crystal	system	method	remark	result
loss of one H atom from adsorbed CH3OH to the Rh(211) surface, leaving CH3O* and H*, at a chlorine precoverage of 5.6 atoms per nm²	1.07 nm² surface supercell	harmonic transition-state theory on rev-vdW-DF2	this method missed its lab check on clean surfaces' barriers	log10 of the forward rate constant in s⁻¹ at 200 °C 5.0; log10 of the forward rate constant in s⁻¹ at 300 °C 6.3; log10 of the forward rate constant in s⁻¹ at 400 °C 7.3; 300 °C reverse rate constant per site at unit coverages, log10(k/s⁻¹) 8.8
gas-phase oxidative addition Rh(MeCp) + CH4 → RhH(MeCp)(CH3)	-	PW6B95-D3(BJ)//ωB97X-D3(BJ)	the same calculation in ωB97M-V missed its lab check on activation energies	H(TS) − ΣH(isolated starting reactants) at 298 K for step 2 of 2 on the singlet path 9.2 kJ mol⁻¹